Computed values

trigonal BaCo2(PO4)2 in #147 by r²SCAN+U shifted to the HSE06 gap -> lowest photon energy with direct absorption coefficient α_dir ≥ 1 μm⁻¹ 5.17 eV, calculated excess of the optical onset over the energy gap 0.10 eV, lowest photon energy with direct absorption coefficient α_dir ≥ 10 μm⁻¹ 5.45 eV, direct contribution to the absorption coefficient at 589 nm 0.00 per μm, maximum theoretical PV efficiency for a 0.5-micrometer-thick absorber (direct absorption only) 0.0 %
hexagonal CsPuO2(CO3) in #194 by r²SCAN shifted to the HSE06 gap -> lowest photon energy with direct absorption coefficient α_dir ≥ 1 μm⁻¹ 5.58 eV, calculated excess of the optical onset over the energy gap 1.05 eV, lowest photon energy with direct absorption coefficient α_dir ≥ 10 μm⁻¹ 7.07 eV, direct contribution to the absorption coefficient at 589 nm 0.00 per μm, maximum theoretical PV efficiency for a 0.5-micrometer-thick absorber (direct absorption only) 0.0 %
monoclinic C11H14ClNOS in #4 by r²SCAN+rVV10 shifted to the HSE06 gap -> lowest photon energy with direct absorption coefficient α_dir ≥ 1 μm⁻¹ 3.61 eV, calculated excess of the optical onset over the energy gap 0.11 eV, lowest photon energy with direct absorption coefficient α_dir ≥ 10 μm⁻¹ 3.65 eV, direct contribution to the absorption coefficient at 589 nm 0.00 per μm, maximum theoretical PV efficiency for a 0.5-micrometer-thick absorber (direct absorption only) 0.8 %
triclinic NiAsO3 in #1 by r²SCAN+U shifted to the HSE06 gap -> lowest photon energy with direct absorption coefficient α_dir ≥ 1 μm⁻¹ 4.37 eV, calculated excess of the optical onset over the energy gap 0.21 eV, lowest photon energy with direct absorption coefficient α_dir ≥ 10 μm⁻¹ 4.44 eV, direct contribution to the absorption coefficient at 589 nm 0.00 per μm, maximum theoretical PV efficiency for a 0.5-micrometer-thick absorber (direct absorption only) 0.0 %
triclinic C9H14CdN3NaO10 in #2 by r²SCAN+rVV10 shifted to the HSE06 gap -> lowest photon energy with direct absorption coefficient α_dir ≥ 1 μm⁻¹ 6.38 eV, calculated excess of the optical onset over the energy gap 0.10 eV, lowest photon energy with direct absorption coefficient α_dir ≥ 10 μm⁻¹ 6.48 eV, direct contribution to the absorption coefficient at 589 nm 0.00 per μm, maximum theoretical PV efficiency for a 0.5-micrometer-thick absorber (direct absorption only) 0.0 %
monoclinic CaOBr2 in #8 by r²SCAN shifted to the HSE06 gap -> lowest photon energy with direct absorption coefficient α_dir ≥ 1 μm⁻¹ 4.01 eV, calculated excess of the optical onset over the energy gap 0.55 eV, lowest photon energy with direct absorption coefficient α_dir ≥ 10 μm⁻¹ 4.50 eV, direct contribution to the absorption coefficient at 589 nm 0.00 per μm, maximum theoretical PV efficiency for a 0.5-micrometer-thick absorber (direct absorption only) 0.0 %
monoclinic CrO(PO4) in #9 by r²SCAN+U shifted to the HSE06 gap -> lowest photon energy with direct absorption coefficient α_dir ≥ 1 μm⁻¹ 3.53 eV, calculated excess of the optical onset over the energy gap 0.08 eV, lowest photon energy with direct absorption coefficient α_dir ≥ 10 μm⁻¹ 4.09 eV, direct contribution to the absorption coefficient at 589 nm 0.00 per μm, maximum theoretical PV efficiency for a 0.5-micrometer-thick absorber (direct absorption only) 1.1 %
triclinic Mn3(SeO3)3·H2O in #2 by r²SCAN+U shifted to the HSE06 gap -> lowest photon energy with direct absorption coefficient α_dir ≥ 1 μm⁻¹ 4.10 eV, calculated excess of the optical onset over the energy gap 0.10 eV, lowest photon energy with direct absorption coefficient α_dir ≥ 10 μm⁻¹ 5.22 eV, direct contribution to the absorption coefficient at 589 nm 0.00 per μm, maximum theoretical PV efficiency for a 0.5-micrometer-thick absorber (direct absorption only) 0.0 %
monoclinic thallium strontium niobium oxide TlSr2NbO6 in #14 by r²SCAN shifted to the HSE06 gap -> lowest photon energy with direct absorption coefficient α_dir ≥ 1 μm⁻¹ 4.00 eV, calculated excess of the optical onset over the energy gap 0.48 eV, lowest photon energy with direct absorption coefficient α_dir ≥ 10 μm⁻¹ 4.37 eV, direct contribution to the absorption coefficient at 589 nm 0.00 per μm, maximum theoretical PV efficiency for a 0.5-micrometer-thick absorber (direct absorption only) 0.0 %
C2H5O5P in P212121 by r²SCAN+rVV10 shifted to the HSE06 gap -> lowest photon energy with direct absorption coefficient α_dir ≥ 1 μm⁻¹ 7.29 eV, calculated excess of the optical onset over the energy gap 0.04 eV, lowest photon energy with direct absorption coefficient α_dir ≥ 10 μm⁻¹ 7.99 eV, direct contribution to the absorption coefficient at 589 nm 0.00 per μm, maximum theoretical PV efficiency for a 0.5-micrometer-thick absorber (direct absorption only) 0.0 %
ZnBr2·2H2O in Immm by r²SCAN+rVV10 shifted to the HSE06 gap -> lowest photon energy with direct absorption coefficient α_dir ≥ 1 μm⁻¹ 5.09 eV, calculated excess of the optical onset over the energy gap 0.04 eV, lowest photon energy with direct absorption coefficient α_dir ≥ 10 μm⁻¹ 5.76 eV, direct contribution to the absorption coefficient at 589 nm 0.00 per μm, maximum theoretical PV efficiency for a 0.5-micrometer-thick absorber (direct absorption only) 0.0 %
C9H10O4 in P-1 by r²SCAN+rVV10 shifted to the HSE06 gap -> lowest photon energy with direct absorption coefficient α_dir ≥ 1 μm⁻¹ 4.16 eV, calculated excess of the optical onset over the energy gap 0.01 eV, lowest photon energy with direct absorption coefficient α_dir ≥ 10 μm⁻¹ 4.21 eV, direct contribution to the absorption coefficient at 589 nm 0.00 per μm, maximum theoretical PV efficiency for a 0.5-micrometer-thick absorber (direct absorption only) 0.0 %